## Ti(0001) clean surface, reaction AlMe3 → AlMe2* + Me* (dissociative adsorption), 1.19 nm² surface cell
RPBE//r2SCAN+rVV10 results
remark: r2SCAN+rVV10 missed its lab check on barriers; its electronic state is in doubt; r2SCAN+rVV10's magnetism here may be an artefact
Ea from the adsorbed state: 0.05 eV
ETS relative to separated reactants: -0.97 eV

## hydroxylated monoclinic HfO2(-111), with 2.3 terminal OH and 2.3 bridging OH per nm², reaction O-H* + SiBr4 → O-SiBr3* + HBr (first ligand exchange), 1.31 nm² supercell
RPBE//r2SCAN+rVV10 results
remark: r2SCAN+rVV10 missed its lab check on barriers; a higher saddle may lie on the way; a lower path may exist
activation energy Ea measured from the adsorbed state: 0.84 eV
TS energy relative to isolated reactants: 1.59 eV
reverse barrier from the adsorbed products: 0.39 eV
overall activation energy (maximum energy increase from any state to any later state, including desorption): 1.59 eV

## otherwise clean silicon(001) with the 2×1 reconstruction, reaction SnCl3* → SnCl2* + Cl* (decomposition of an adsorbed fragment; the group's Cl moves to a surface Si atom that is three or more bonds from its site, and its Sn atom bonds to a surface Si atom that is three or more bonds from its site) at neighbouring atoms of two dimers in one row (Si-SnCl3 and Si-Cl), 2.36 nm² supercell
HSE06-D3(BJ)//r2SCAN+rVV10 results
remark: r2SCAN+rVV10 missed its lab check on barriers; a state with two lone dangling bonds may have a lower, spin-polarized form; its electronic state is in doubt; the surface rearranged as it relaxed
activation energy: 0.62 eV
Ea (reverse): 0.62 eV

## hydroxylated α-cristobalite SiO2(101) (single silanols, 4.9 OH/nm²), reaction O-H* + BH3 → O-BH2* + H2 (first ligand exchange), 1.63 nm² supercell
r2SCAN+rVV10 results
remark: this method missed its lab check on barriers
activation energy Ea measured from the adsorbed state: 0.87 eV
TS energy relative to isolated reactants: -0.04 eV
reverse barrier from the adsorbed products: 1.39 eV

## clean Ge(100)-p(2×2) with buckled dimers, reaction Ti(OiPr)4 → Ti(OiPr)3* + OiPr* (dissociative adsorption), 1.28 nm² surface cell
r2SCAN+rVV10 results
remark: this method missed its lab check on barriers; a lower path may exist; crowded by its periodic images
Ea from the adsorbed state: 0.23 eV
ETS relative to separated reactants: -1.63 eV
energy barrier of the reverse step: 0.11 eV
overall activation energy, largest rise from any state to a later one: 0.23 eV

## HfF4 (100), ligand transfer F* + Sn(acac)2 → acac* + SnF(acac), which hands acac to a top Hf atom (originally bonded to 6 F), 1.52 nm² surface cell
RPBE//r2SCAN+rVV10 results
remark: r2SCAN+rVV10 missed its lab check on barriers; a lower path may exist; no saddle was found
Ea from the adsorbed state: -0.76 eV

## clean InAs(110) surface, reaction GaCl3(g) → GaCl2* + Cl* (dissociative adsorption; GaCl2 goes to the As atom and Cl to the In atom) at two bonded surface atoms (bare In and bare As), 1.57 nm² surface cell
HSE06-D3(BJ)//r2SCAN+rVV10 results
remark: r2SCAN+rVV10 missed its lab check on barriers
Ea from the adsorbed state: 0.83 eV
ETS relative to separated reactants: -1.67 eV
energy barrier of the reverse step: 0.33 eV

## bare (1-102)-oriented α-Al2O3 surface, etch step *OH + *OH → *O + H2O(g) (H2O forming from OH and a neighbouring OH; once the site has reacted with 2 HF), 1.22 nm² surface cell
HSE06-D3(BJ)//r2SCAN+rVV10 results
remark: not checked against measurements; the initial surface may have a lower form
activation energy: 1.63 eV

## β-Si3N4(0001) terminated with 6.0 NH2 and 6.0 NH groups per nm², reaction Ga-N-H* + BCl3 → Ga-N-BCl2* + HCl (next cycle's ligand exchange; following N-H* + GaMe3 → N-GaMe2* + CH4 and then N-GaMe2* + NH3 → N-GaMe(NH2)* + CH4 and then N-GaMe(NH2)* + NH3 → N-Ga(NH2)2* + CH4; the grafted Ga is bonded to one N and one NH2 of the surface), 1.50 nm² supercell
RPBE//r2SCAN+rVV10 results
remark: r2SCAN+rVV10 missed its lab check on barriers
activation energy Ea measured from the adsorbed state: 0.90 eV
TS energy relative to isolated reactants: -0.37 eV
reverse barrier from the adsorbed products: 0.06 eV
overall activation energy (maximum energy increase from any state to any later state, including desorption): 0.90 eV

## bare Ni(111), etch step CCl4(g) → CCl3 (on 3 Ni) + Cl (on 3 Ni), where the CCl3 is held only through its Cl, with no bond from its C to the surface (CCl4 breaking its C-Cl bond), 0.83 nm² cell
r2SCAN+rVV10 results
remark: not checked against measurements; no saddle was found
activation energy from the initial state: 0.00 eV

## otherwise clean InP(110), reaction AsH2C(CH3)3(g) + Cl* → AsHC(CH3)3* + HCl(g) (exchange with a surface group; the molecule's H atom bonds to the surface group's Cl atom, and the rest of the molecule stays on the surface) at a surface In atom, a neighbouring P bears H, 1.47 nm² cell
rev-vdW-DF2//r2SCAN+rVV10 results
remark: not checked against measurements; no saddle was found
Ea from the adsorbed state: 1.51 eV

## hydroxylated monoclinic ZrO2(-111) with 2.3 terminal OH, 2.3 bridging OH and 2.3 H2O per nm², reaction O-H* + Sn(NMe2)4 → O-Sn(NMe2)3* + HNMe2 (first ligand exchange), 1.33 nm² surface cell
rev-vdW-DF2//r2SCAN+rVV10 results
remark: r2SCAN+rVV10 missed its lab check on barriers; a barrierless path may exist; a lower path may exist
Ea from the adsorbed state: 0.06 eV
ETS relative to separated reactants: -1.02 eV
reverse barrier from the adsorbed products: 0.12 eV

## vitreous InGaZnO4, reaction Ga-O + CH3OH → Ga-OCH3 + H-O of one molecule with one Ga-O bond, one scissile bond (1.91 Å, chosen for a low TS), attacked Ga center bound to 5 O, leaving-group O to 2 Ga and 1 In at 104° and 105° to the scissile bond
r2SCAN on r2SCAN+rVV10 geometries results
remark: barely checked against measurements; a learned potential made the glass; other bonds change too; probably about 0.2 eV too low, to judge by coupled cluster on molecules; the search is unsure in glasses with a metal; includes the molecule's move from another atom, where it may react more easily
E_act with respect to the molecule's most favorable state next to the bond: 0.21 eV

## clean GaAs(110) surface, reaction PH2C(CH3)3(g) → PHC(CH3)3* + H* (dissociative adsorption; PHC(CH3)3 goes to the As atom and H to the Ga atom) at two top atoms that face each other across a trough (bare Ga and bare As), 1.35 nm² surface cell
ωB97M-V//r2SCAN+rVV10 results
remark: r2SCAN+rVV10 missed its lab check on barriers; a higher saddle may lie on the way
Ea from the adsorbed state: 1.54 eV
ETS relative to separated reactants: 0.32 eV
energy barrier of the reverse step: 0.60 eV

## amorphous In2O3, reaction In-O + NH3 → In-NH2 + H-O of one molecule with one In-O bond, at one 2.24 Å bond picked as typical, with the attacked In bonded to 6 O, and the leaving O to 4 In at angles of 99°, 100° and 103° to the bond
rev-vdW-DF2 on r2SCAN+rVV10 geometries results
remark: barely checked against measurements; a learned potential made the glass; other bonds change too; probably about 0.2 eV too low, to judge by coupled cluster on molecules; the search is unsure in glasses with a metal; includes the molecule's move from another atom, where it may react more easily; the attacked bond doesn't fully break
E_act with respect to the molecule's most favorable state next to the bond: 0.98 eV

## otherwise H-terminated GaN(0001), reaction N2H4(g) + CH3* → N2H3* + CH4(g) (exchange with a surface group; the molecule's H atom bonds to the surface group's C atom, and the rest of the molecule stays on the surface) at a surface Ga atom, H coverage of 3/4 monolayer, adjacent Ga-H group, surface supercell of 1.05 nm²
r2SCAN+rVV10 results
remark: not checked against measurements
Ea from the adsorbed state: 1.47 eV
ETS relative to separated reactants: -0.87 eV
reverse barrier from the adsorbed products: 1.05 eV

## H-covered 4H-SiC(0001) with bilayer steps, reaction AlCH3(g) + H* → AlH(CH3)* (insertion in a surface bond) at a surface C atom at a step's edge, 2.62 nm² cell
ωB97M-V//r2SCAN+rVV10 results
remark: not checked against measurements; a barrierless path may exist
Ea from the adsorbed state: 1.66 eV
ETS relative to separated reactants: 1.38 eV
energy barrier of the reverse step: 2.65 eV
overall activation energy, largest rise from any state to a later one: 1.66 eV

## H-covered Ge(001)-2×1, reaction BH3(g) + H* → BH2* + H2(g) (exchange with a surface group; the two bonds swap partners) at a surface Sn atom next to Ge, 2.56 nm² cell
r2SCAN+rVV10 results
remark: not checked against measurements; no saddle was found
Ea from the adsorbed state: 1.03 eV

## clean Si(001) 2×1, reaction Bi (second layer) + Si (top layer) → Bi (top layer) + Si (second layer) (direct exchange between the top two layers; the two bonded atoms swap places directly, with no adatom or vacancy to help), 2.36 nm² surface cell
rev-vdW-DF2//r2SCAN+rVV10 results
remark: not checked against measurements
Ea (relative to an intermediate): 0.57 eV
barrier of the reverse reaction, largest rise from a local minimum to a saddle point: 1.75 eV

## InN(0001) surface with hydrogen adatoms, reaction N2H4(g) + H* → N2H3* + H2(g) (exchange with a surface group; the molecule's H atom bonds to the surface group's H atom, and the rest of the molecule stays on the surface) at a surface In atom, H on 3 of every 4 surface atoms, 1.30 nm² slab cell
ωB97M-V//r2SCAN+rVV10 results
remark: not checked against measurements; other bonds change too
Ea from the adsorbed state: 0.98 eV
ETS relative to separated reactants: -1.02 eV
reverse barrier (from the adsorbed state): 0.79 eV
overall activation energy, largest rise from any state to a later one, with desorption included: 1.01 eV

## clean In0.5Ga0.5As(110) surface, etch step (*AsH)(*Br)2GaBr → the surface without it + GaBr3(g) (GaBr3 leaving; once the site has reacted with 3 HBr), 1.46 nm² surface cell
RPBE//r2SCAN+rVV10 results
remark: not checked against measurements; no saddle was found; the alloy is an ordered stand-in
activation energy: 0.44 eV

## InF3 (01-12), ligand transfer F* + SiCl3(CH3) → Cl* + SiFCl2(CH3), which hands Cl to a top In atom (originally bonded to 6 F), 1.17 nm² surface cell
ωB97M-V//r2SCAN+rVV10 results
remark: r2SCAN+rVV10 missed its lab check on barriers
Ea from the adsorbed state: 0.34 eV
transition state energy with respect to the separated reactants: -0.21 eV
reverse barrier from the adsorbed products: 0.96 eV

## vitreous Hf2Si2O5N2, reaction Si-N + HCl → Si-Cl + H-N of one molecule with one Si-N bond, one reaction site chosen for its low-lying saddle point, scissile bond 1.7 Å, target Si with a first shell of 3 O and 1 N, leaving N with 2 Si and 2 Hf at 88°, 121° and 142° to the scissile bond
r2SCAN+rVV10 results
remark: barely checked against measurements; a learned potential made the glass; probably about 0.2 eV too low, to judge by coupled cluster on molecules; the search is unsure in glasses with a metal; the highest of 2 saddles; includes the molecule's move from another atom, where it may react more easily; the attacked bond doesn't fully break
E_act with respect to the molecule's most favorable state next to the bond: 0.55 eV

## H:Si0.5Ge0.5(100)-2×1 (two H per dimer, one on each atom), reaction Si-H* + MgCp2 → Si-Mg(C5H5)* + CpH (ligand exchange on a hydrogen-ended surface), 1.22 nm² surface cell
rev-vdW-DF2//r2SCAN+rVV10 results
remark: not checked against measurements; one random arrangement of the alloy
Ea from the adsorbed state: 1.15 eV
ETS relative to separated reactants: 0.71 eV
reverse barrier from the adsorbed products: 0.52 eV
overall activation energy, largest rise from any state to a later one, with desorption included: 1.15 eV

## bare TiN(100), reaction WCl5 → WCl4* + Cl* (dissociative adsorption), 1.16 nm² cell
r2SCAN+rVV10 results
remark: this method missed its lab check on barriers; its electronic state is in doubt
Ea from the adsorbed state: 0.93 eV
ETS relative to separated reactants: -4.89 eV
energy barrier of the reverse step: 1.01 eV

## clean Si0.75Ge0.25(001)-(2×1) strained to Si (−1.0%), reaction Ga (adatom) + Si (top layer) → Ga (top layer) + Si (adatom) (an adatom's exchange into the top layer), 2.36 nm² surface cell
RPBE//r2SCAN+rVV10 results
remark: not checked against measurements; a bare dimer is flat rather than buckled in some state; its electronic state is in doubt; one random arrangement of the alloy
activation energy: 1.50 eV
energy barrier of the reverse step: 0.81 eV

## five-coordinate site of GaF3(01-12), ligand transfer F* + Al(C2H5)3 → C2H5* + AlF(C2H5)2, which hands C2H5 to a top Ga atom (originally bonded to 5 F), 2.01 nm² surface cell
RPBE//r2SCAN+rVV10 results
remark: r2SCAN+rVV10 missed its lab check on barriers; a lower path may exist
Ea from the adsorbed state: 0.99 eV
transition state energy with respect to the separated reactants: -0.16 eV
reverse barrier from the adsorbed products: 0.43 eV

## β-ZrF4(100) with one added ZrF4 unit, ligand transfer F* + BCl3 → Cl* + BFCl2, which hands Cl to the added Zr atom (originally bonded to 6 F), 1.54 nm² surface cell
RPBE//r2SCAN+rVV10 results
remark: r2SCAN+rVV10 missed its lab check on barriers
Ea from the adsorbed state: 0.00 eV
transition state energy with respect to the separated reactants: 0.43 eV
reverse barrier from the adsorbed products: 0.28 eV

## non-crystalline Si2N2O with functional groups at areal densities of 1.7 nm⁻² (NH2), 3.4 nm⁻² (OH) and 3.4 nm⁻² (NH), etch step (*NH)2(*O)Si(OH) + H2O(g) + H2O(g) → (*NH)2Si(OH)2 + *OH + H2O(g) (H2O breaking the Si-O back bond, with a second H2O as the proton's relay), Si site, starting coordination 2 O (1.62, 1.66 Å) + 2 N (1.70, 1.73 Å), rupture of the 1.66 Å bond, lateral cell area 1.18 nm²
r2SCAN+rVV10 results
remark: this method missed its lab check on barriers; its edge-sharing tetrahedra may be unusually reactive; one patch of a glass that a learned potential made; one site of one small amorphous model; the surface is metastable, as it has a lower form
Ea (from the adsorbed state): 2.27 eV
TS energy relative to isolated reactants: 0.79 eV
reverse barrier from the adsorbed products: 1.90 eV

## AlN(10-10), with one OH on each top Al and one H on each top N, reaction O-H* + Ti(NMe2)4 → O-Ti(NMe2)3* + HNMe2 (first ligand exchange), 0.93 nm² cell
rev-vdW-DF2//r2SCAN+rVV10 results
remark: r2SCAN+rVV10 missed its lab check on barriers; a lower path may exist
Ea from the adsorbed state: 0.09 eV
ETS relative to separated reactants: -0.73 eV
overall activation energy, largest rise from any state to a later one, with desorption included: 0.09 eV

## otherwise clean GaP(110), reaction AsH3(g) + Cl* → AsH2* + HCl(g) (exchange with a surface group; the molecule's H atom bonds to the surface group's Cl atom, and the rest of the molecule stays on the surface) at a surface Ga atom, H adsorbed on a neighboring P atom, simulation cell of 1.25 nm²
r2SCAN+rVV10 results
remark: not checked against measurements; the barrier may be largely the molecule's release from another site
activation energy Ea measured from the adsorbed state: 1.38 eV
TS energy relative to isolated reactants: 0.41 eV
reverse barrier from the adsorbed products: 0.03 eV
overall activation energy (maximum energy increase from any state to any later state, including desorption): 1.80 eV

## SnF4 (001), ligand transfer F* + SiCl3(CH3) → Cl* + SiFCl2(CH3), which hands Cl to a top Sn atom (originally bonded to 6 F), 1.65 nm² surface cell
rev-vdW-DF2//r2SCAN+rVV10 results
remark: r2SCAN+rVV10 missed its lab check on barriers
Ea from the adsorbed state: 0.80 eV
transition state energy with respect to the separated reactants: 0.52 eV
reverse barrier from the adsorbed products: 1.66 eV
overall energy barrier, desorption included (largest energy rise from any state to any later state): 0.80 eV